amorphous HfAl2O5, reaction Hf-O + HBr → Hf-Br + H-O of one molecule with one Hf-O bond, at one 2.11 Å bond picked as typical, with the attacked Hf bonded to 7 O, and the leaving O to 2 Al and 1 Hf at angles of 100° and 101° to the bond, in the product
functional: r²SCAN+rVV10
remark: a learned potential made the glass; other bonds change too; the molecule falls apart with no barrier; the attacked bond doesn't fully break
partial charge of the attacked hafnium from Bader analysis: 2.59 e
AIM charge on the departing oxygen atom: -1.49 e
partial charge (Bader) on the molecule's Br: -0.71 e
Bader charge on the transferred H atom: 0.64 e